Computed values

AlN(10-10), with one NH2 on each top Al and one H on each top N, band of the Mo-O stretch of O bonded to Mo (mixed with the bend of NH bonded to Al and Mo; the higher in wavenumber of 2 such; one mode per cell) at the reacting site after the step N-H* + MoO2Cl2 → N-MoO2Cl* + HCl, 0.9 nm² cell | rev-vdW-DF2 (remark: the product may have lower forms) | mean length of the stretching bonds 1.706 Å
W(O)H₂ + O channel of gas-phase WO₂H₂ dissociation | CCSD(T)//ωB97X-D3(BJ) (remark: not checked against measurements; some of this molecule's thresholds have a large triples correction) | bond dissociation energy at 0 K 7.53 eV
host Hf-O bond close to the interface of an amorphous HfO₂ film on amorphous InGa₃Zn₂O₈, 1.6 Å into the amorphous HfO2 from interface 2, total charge 0, reaction: Hf-O + HF → Hf-F + H-O | HISS (remark: one path at one site in one model; the start was held apart, and is no minimum; not checked against measurements) | energy of the initial state relative to the neutral site alone and HF in the gas 0.85 eV
clean Co(0001) surface, reaction CoCp2 → C10H9Co* + H* (by C-H scission; CoCp2 = bis(cyclopentadienyl)cobalt) at a full inhibitor layer of (dimethylamino)trimethylsilane (bound by SiMe3(NMe2) → SiC5H14N* + ½ H2; 2.0 per nm²), less one molecule per cell,, simulation cell cross-section 1.47 nm² | optB88-vdW//r2SCAN+rVV10 (remark: not checked against measurements; its electronic state is in doubt) | transition-state energy (relative to the separated reactants) -0.94 eV | activation barrier (from the adsorbed state) 0.42 eV | shift of the transition-state energy by the inhibitor (inhibited less uninhibited surface, each at its best site) 0.08 eV | reaction energy (from the separated reactants to the adsorbed products) -1.68 eV
beta-silicon nitride, substitutional lanthanum on the silicon site (La_{Si}), net charge -1, off-centre La in the optimised geometry, akin to an interstitial with an adjacent vacancy | HSE06 (partly with r2SCAN force constants) + T-matrix (remark: not checked against measurements; the defect's scattering is probably a little low; a weak resonance can come from the cell's size; this method makes the pure crystal's conductivity far too high) | resonant phonon-scattering frequency 2.4 THz
amorphous TiO2, reaction Ti-O + HF → Ti-F + H-O of one molecule with one Ti-O bond, at one 1.78 Å bond picked for a low transition state, with the attacked Ti bonded to 5 O, and the leaving O to 2 Ti at an angle of 131° to the bond | rev-vdW-DF2 on r2SCAN+rVV10 geometries (remark: the same calculation in r2SCAN+rVV10 missed its lab check on reaction energies; a learned potential made the glass; other bonds change too; the search is unsure in glasses with a metal; the attacked bond doesn't fully break; the energy may include a settling of the glass) | reaction energy (from the free gas and the empty glass, negative if favourable) -0.57 eV
glassy In₂O₃, O atom (bonded to 4 In; 2.17 Å from the defect) at an O vacancy holding two H (charge +2; as one H on metal and a hydroxyl; the missing O was bonded to 4 In; nearest metals In at 2.0 Å, In at 2.3 Å, In at 2.4 Å, In at 3.0 Å and In at 3.7 Å) | r2SCAN (remark: such values missed their lab check; a learned potential made the glass) | quadrupole coupling C_Q of ¹⁷O -2.50 MHz | field-gradient asymmetry η 0.69
Ni5Al3 (space group Cmmm), (110) top surface, current along [001], single crystal with fully diffuse surfaces, with the a axis shorter than b | r2SCAN + a Boltzmann size-effect model (remark: not checked against measurements; its bulk resistivity comes from a calculation that missed its lab check) | square-wire resistivity at 295 K (5 nm wide) 29.6 μΩ cm | square-wire resistivity at 295 K (10 nm wide) 20.6 μΩ cm | square-wire resistivity at 295 K (20 nm wide) 15.7 μΩ cm
Hf adatom on free-standing 1L 1H-MoS₂ with one top-face S atom exchanged for O, TS for passing through the sheet | r2SCAN+rVV10 | shortest Hf-Mo distance 2.54 Å | deformation energy of the sheet 8.48 eV
reduced-density amorphous InGaZnO₄ (ρ = 4.75 g cm⁻³), O atom (bonded to 1 In and 2 Ga; 2.97 Å from the defect) at an O vacancy (charge 0; the missing O was bonded to 1 In and 1 Ga; nearest metals In at 1.6 Å, Ga at 1.6 Å, In at 3.2 Å, Zn at 3.6 Å and Ga at 3.8 Å) | r2SCAN (remark: such values missed their lab check; a learned potential made the glass) | quadrupole coupling C_Q of ¹⁷O 6.30 MHz | field-gradient asymmetry η 0.47
gaseous WCl2(NH2)⁺, triplet, cation of: amidodichlorotungsten | r2SCAN-D4//ωB97X-D3(BJ) (remark: the singlet is spin-contaminated, so the true gap may differ much; a ground state's spin is unsure) | electronic energy of the singlet relative to the triplet 0.07 eV
SrH + H channel of gas-phase SrH₂ dissociation | B2GP-PLYP-D3(BJ)//ωB97X-D3(BJ) (remark: not checked against measurements) | bond dissociation energy at 0 K 2.26 eV
the aqueous oxidation of the Ge-Ge bond of GeH(SiH3)2-GeH3 (a cluster model of SiGe) by H2O2, 3 further explicit waters, etchant at 1 mol/L, one-step oxidation | LC-ωPBE-D3(BJ)/SMD//B3LYP-D4 (remark: this method missed its lab check) | Gibbs energy of the reactant complex relative to the separated reactants (25 °C) 28.3 kJ/mol | Gibbs energy of the transition state relative to the separated reactants (2 Ge-O bonds form, Ge-Ge breaks, O-O breaks and 4 H transfers, 25 °C) 216.2 kJ/mol | Gibbs energy of the product complex relative to the separated reactants (25 °C) -315.5 kJ/mol
gas-phase dissociative ionization e⁻ + Au(PMe3) → Au + PMe3⁺ + 2 e⁻ | r2SCAN-D4//ωB97X-D3(BJ) (remark: not checked against measurements) | thermochemical threshold energy at 0 K 9.25 eV
cassiterite (tin dioxide), substitutional titanium on the tin site (Ti_{Sn}), q = +1, S = 1/2, approximately C_2v symmetry | HSE06 | net spin on all the O atoms 1.04 electrons | net spin on all the Sn atoms -0.02 electrons | net spin on all the Ti atoms -0.02 electrons
monoclinic gallium(III) oxide, nitrogen interstitial defect (Nᵢ), total magnetization (μB): 1 for q = +4, 0 for q = +3 | HSE06 (remark: the same atoms are lower as another defect; the host also self-traps holes; such barriers missed their lab check, and real ones can be far lower) | classical capture barrier from the configuration-coordinate curves (hole capture at charge +3) 0.28 eV
OH-terminated amorphous SiO₂ (4.1 OH nm⁻²), band of the antisymmetric C-H stretch of CH2 bonded to C and Si (mixed with the antisymmetric C-H stretch of CH2 bonded to two C; one mode per cell) at the reacting site after the step O-H* + Si(nPr)Cl3 → O-Si(nPr)Cl2* + HCl, supercell cross-section 1.5 nm² | rev-vdW-DF2 (remark: such values missed their lab check in r2SCAN+rVV10; one small patch, and a learned potential made the glass; the product may have lower forms) | harmonic wavenumber 2975 cm-1
CH₂NH_ads → CHNH_ads + H_ads on silicon-terminated Mo₃Si(110) | r2SCAN+rVV10//rev-vdW-DF2 (remark: the same calculation in rev-vdW-DF2 missed its lab check) | activation barrier from the adsorbed reactant 0.91 eV | energy of the transition state relative to the gas-phase reactant -0.87 eV
amorphous oxide with a metal composition of In:Ga:Zn = 2:1:3, O atom (bonded to 3 In and 1 Zn; to 2 In and 2 Zn without the defect; 3.39 Å from the defect) at an O vacancy (charge +2; the missing O was bonded to 1 In, 1 Ga and 2 Zn; nearest metals Zn at 1.8 Å, In at 2.1 Å, Zn at 2.5 Å, Ga at 2.7 Å and Zn at 3.1 Å) | LAK on r2SCAN geometries (remark: such values missed their lab check; a learned potential made the glass; includes a lasting rearrangement of the glass) | quadrupole coupling C_Q of ¹⁷O -2.34 MHz
ZrO2 (space group P42/nmc), Mg on Zr's site, with the pure elements as reservoirs | r2SCAN with HSE06 band edges (remark: not checked against measurements) | formation energy with Fermi level in mid gap 4.31 eV | most stable charge with Fermi level in mid gap -2 e
Sb-substituted SiGe (F-43m, 0.926% Sb occupancy on the Ge site, 2.2×10²⁰ cm⁻³), ordered alloy phase, periodic dopants in the neutral charge state, undoped r2SCAN lattice vectors, spin-orbit effects omitted | r2SCAN (remark: the same calculation in HSE06 missed its lab check) | Fermi level above the valence band edge 0.870 eV | optical effective mass of the electrons 0.325 m_e | unscreened plasma energy 0.960 eV
bare monoclinic HfO2(-111), surface Hf atom (bonded to 6 O, and to N of the adsorbate; 0.9 Å below the adsorbate-free surface's top heavy atom; one of 3 alike) beside the adsorbed product of the step Hf(NMe2)4 → Hf(NMe2)3* + NMe2*, coverage 0.76 per nm² | HSE06 ΔSCF on r2SCAN+rVV10 geometries (remark: its lab check passed, but had no case like this; the product may have lower forms; less sure for a transition metal in a compound) | core-level Hf 4f7/2 binding-energy shift (relative to the substrate's own line) -0.02 eV
gas-phase dissociative ionization e⁻ + TiCpCl2 → TiCpCl⁺ + Cl + 2 e⁻ | r2SCAN-D4//ωB97X-D3(BJ) (remark: not checked against measurements) | thermochemical threshold energy at 0 K 11.32 eV
reaction Ir(CH3C(O)CHC(CH2)O)(acac)* → Ir(acac)* + CH3C(O)CHC(CH2)O* on Al/Ir-terminated IrAl(110), acac: acetylacetonate | optB88-vdW//rev-vdW-DF2 (remark: the same calculation in rev-vdW-DF2 missed its lab check; the barrier may be far too high, as the path may not begin at the reactant's lowest pose; DFT didn't follow the whole path) | activation barrier from the adsorbed reactant 1.57 eV
CuAl (space group C2/m), randomly placed Cu vacancies, 12.0 per 100 lattice sites, or 24% of the Cu sites, atoms at rest, averaged over directions | r2SCAN + Kubo-Greenwood on PBEsol geometries (remark: not checked against measurements) | residual resistivity 26.6 μΩ cm | residual resistivity per defect concentration 2.2 μΩ cm per % of sites
dipolar dissociation (DD) channel e⁻ + IrO₂(OH) → O⁻ + [IrO(OH)]⁺ + e⁻ (gas phase) | ωB97M-V//ωB97X-D3(BJ) (remark: not checked against measurements; unsure, as CCSD(T) disagrees) | thermochemical threshold energy at 0 K 12.48 eV
vanadium on W's site in free-standing monolayer WSe2 (2H) under 2% biaxial compression | rev-vdW-DF2 | most stable charge with Fermi level in mid gap -1 e
OH-covered Cu₂O(100) (5.6 bridging OH per nm²), a model for native Cu oxide, reaction O-H* + Hf(NMe2)4 → O-Hf(NMe2)3* + HNMe2 (Hf(NMe2)4 = tetrakis(dimethylamido)hafnium) at a full inhibitor layer of butylphosphonic acid (bound by BuPO3H2 + OH* → PC4H10O3* + H2O; 5.6 per nm²), less one molecule per cell,, in-plane cell area 1.43 nm², pressure of the gas 10 Pa | transition-state theory on rev-vdW-DF2//r2SCAN+rVV10 (remark: not checked against measurements; a surface atom is drawn up, over an unknown barrier; from a constrained structure, not a true saddle; the final products' energy is unknown; the reference layer relaxed to a lower form; with estimated vibrations) | log10 of the net rate per site in s⁻¹, ignoring competing reactions (150 °C) -87.1 | log10 of the net rate per site in s⁻¹, ignoring competing reactions (250 °C) -71.5 | log10 of the net rate per site in s⁻¹, ignoring competing reactions (350 °C) -60.9
the gas-phase ion-pair formation e⁻ + RhBr(CO)3 → RhBr(CO)2⁻ + CO⁺ + e⁻ | CCSD(T)//ωB97X-D3(BJ) (remark: not checked against measurements) | thermochemical threshold energy at 0 K 13.00 eV
gas-phase dissociation MoCp(CO)2 → Mo(CO)2 + Cp | r2SCAN-D4//ωB97X-D3(BJ) (remark: not checked against measurements; a ground state's spin is unsure) | bond dissociation energy at 0 K 4.20 eV
B–Re pair (neutral atoms, isolated), collision treated classically, repulsive wall only, lowest state found, as a function of relative translational energy | scalar-relativistic ωB97M-V (remark: not checked against measurements) | momentum-transfer cross section (at 100 eV) 2.52 Å² | momentum-transfer cross section (at 300 eV) 1.48 Å² | momentum-transfer cross section (at 1000 eV) 0.716 Å² | momentum-transfer cross section (at 3000 eV) 0.327 Å²
clean Mo(110) surface, surface Mo atom (bonded to 10 Mo, and to 2 C of the adsorbate; level with the adsorbate-free surface's top heavy atom) beside the adsorbed product of the step W(CO)6 → W(CO)5* + CO*, θ = 0.89 nm⁻² | r2SCAN+rVV10 (remark: the product may have lower forms) | shortest bond length Mo-Mo 2.65 Å | longest bond length Mo-Mo 3.34 Å | shortest bond length Mo-C (to the adsorbate) 2.10 Å | longest bond length Mo-C (to the adsorbate) 2.37 Å